First-principles data

DFT-HSE06 gives In2ZrS5 (P-3m1) (remark: or more) a HSE06 electron effective mass along the heaviest direction of 50 m0.
DFT-HSE06 gives ZnGaPS (R3m) (remark: or more) a HSE06 electron effective mass along the heaviest direction of 50 m0.
DFT-HSE06 predicts that Ga7AsN8 (Cmc2_1) (carriers: electrons) (remark: or more) has a HSE06 electron effective mass along the heaviest direction of 50 m0.